Calculated properties

According to r²SCAN+rVV10, MgZn4O5 (space group #84) has a calculated density of 4.96 g/cm3, a ΔE vs. competing phases of 62 meV/atom and a cohesive energy (E_coh) of 4.14 eV/atom.

According to r2SCAN meta-GGA, SrCa2CdS4 (space group Cmmm) has a calculated density of 3.62 g/cm3, a ΔE vs. competing phases of 49 meV/atom and a cohesive energy (E_coh) of 4.36 eV/atom.

According to r2SCAN meta-GGA, Sr3Al2P4 (space group #15) has a calculated density of 3.27 g/cm3, a ΔE vs. competing phases of -48 meV/atom and a cohesive energy (E_coh) of 4.10 eV/atom.

At the r²SCAN+rVV10 level, MgZn2BeTe4 (space group #82) shows a calculated density of 5.03 g/cm3, a ΔE vs. competing phases of 28 meV/atom and a cohesive energy (E_coh) of 3.00 eV/atom.

According to r²SCAN+rVV10, Ti4Sb2S11 (space group #143) has a calculated density of 3.23 g/cm3, a ΔE vs. competing phases of 48 meV/atom and a cohesive energy (E_coh) of 4.59 eV/atom.

At the r²SCAN+rVV10 level, Y5Zr2BCl12 (space group P-1) shows a calculated density of 3.66 g/cm3, a ΔE vs. competing phases of 74 meV/atom, a cohesive energy (E_coh) of 4.97 eV/atom and a total DOS at the Fermi energy of 0.21 per eV per atom.

According to r²SCAN+rVV10, OsC2O2I2 (space group P21/c) has a calculated density of 4.94 g/cm3, a ΔE vs. competing phases of 12 meV/atom and a cohesive energy (E_coh) of 5.21 eV/atom.

According to r2SCAN meta-GGA, Cs3Na2Ti8O18 (space group Pm) has a calculated density of 3.89 g/cm3, a cohesive energy (E_coh) of 5.99 eV/atom and a total DOS at the Fermi energy of 0.114 per eV per atom.